DFT results

B2GP-PLYP-D3(BJ)//ωB97X-D3(BJ) gives the polar dissociation of an isolated Co(CO)3(NO) molecule to Co(CO)2(NO)⁻ and CO⁺ by electron impact (remark: not checked against measurements) a thermochemical threshold at 0 K of 14.00 eV.
PBE0-D3(BJ)//ωB97X-D3(BJ) gives the gas-phase dissociative electron attachment e⁻ + Zn(acac) → Zn + acac⁻ (acac: acetylacetonato) (remark: not checked against measurements) a thermochemical threshold at 0 K of -0.98 eV.
B2GP-PLYP-D3(BJ)//ωB97X-D3(BJ) gives the gas-phase dissociative electron attachment e⁻ + Cr(acac)3 → Cr(acac)2⁻ + acac (acac: acetylacetonato) (remark: not checked against measurements) a thermochemical threshold at 0 K of 3.38 eV.
PBE0-D3(BJ)//ωB97X-D3(BJ) predicts that the gas-phase ion-pair formation e⁻ + BaMe → Ba⁺ + CH3⁻ + e⁻ (remark: not checked against measurements) has a thermochemical threshold at 0 K of 7.12 eV.
ωB97M-V//ωB97X-D3(BJ) gives the gas-phase dissociative ionization e⁻ + CBr2I2 → CBr2I + I⁺ + 2 e⁻ a thermochemical threshold at 0 K of 11.91 eV.
ωB97M-V//ωB97X-D3(BJ) gives the gas-phase dissociative electron attachment e⁻ + EtSH → CH2CH2SH⁻ (as loosely held pieces) + H (parent molecule: ethanethiol) (remark: not checked against measurements) a thermochemical threshold at 0 K of 2.21 eV.
ωB97M-V//ωB97X-D3(BJ) gives the gas-phase dissociative electron attachment e⁻ + CFCl2I → CFClI⁻ + Cl (remark: not checked against measurements) a thermochemical threshold at 0 K of 0.89 eV.
PBE0-D3(BJ)//ωB97X-D3(BJ) gives the gas-phase ion-pair formation e⁻ + BMe3(NMe3) → BMe2(NMe3)⁺ + CH3⁻ + e⁻ (remark: not checked against measurements) a thermochemical threshold at 0 K of 8.21 eV.
PBE0-D3(BJ)//ωB97X-D3(BJ) predicts that the dissociative (e,2e) ionization of gas-phase Cu(PH3) to PH3⁺ and neutral Cu (remark: not checked against measurements) has a thermochemical threshold at 0 K of 10.21 eV.
B2GP-PLYP-D3(BJ)//ωB97X-D3(BJ) gives the process OsO4(g) + e⁻ → OsO3(g) + O⁺(g) + 2e⁻ (remark: not checked against measurements) a thermochemical threshold at 0 K of 18.46 eV.
PBE0-D3(BJ)//ωB97X-D3(BJ) gives the SiH3⁻ + Ga(SiH3)2 fragmentation channel in DEA to gaseous Ga(SiH3)3 (remark: not checked against measurements) a thermochemical threshold at 0 K of 1.44 eV.
CCSD(T)//ωB97X-D3(BJ) predicts that the gas-phase dissociative electron attachment e⁻ + ReO(OMe) → Re(OMe)⁻ + O (remark: not checked against measurements; some of this molecule's thresholds have a large triples correction) has a thermochemical threshold at 0 K of 6.00 eV.
PBE0-D3(BJ)//ωB97X-D3(BJ) predicts that the gas-phase dissociative ionization e⁻ + Si(SiMe3)Cl2 → SiCl2 + SiMe3⁺ + 2 e⁻ (remark: not checked against measurements) has a thermochemical threshold at 0 K of 8.18 eV.
B2GP-PLYP-D3(BJ)//ωB97X-D3(BJ) predicts that the InH(PH3) + H⁻ channel of DEA to gaseous InH2(PH3) (remark: not checked against measurements) has a thermochemical threshold at 0 K of 0.94 eV.
PBE0-D3(BJ)//ωB97X-D3(BJ) predicts that the gas-phase ion-pair formation e⁻ + SiF4(NHMe2) → SiF3(NHMe2)⁺ + F⁻ + e⁻ (remark: not checked against measurements) has a thermochemical threshold at 0 K of 8.46 eV.
ωB97M-V//ωB97X-D3(BJ) gives the gas-phase dissociative ionization e⁻ + Si(O)MeF → SiOF + CH3⁺ + 2 e⁻ (remark: not checked against measurements) a thermochemical threshold at 0 K of 13.55 eV.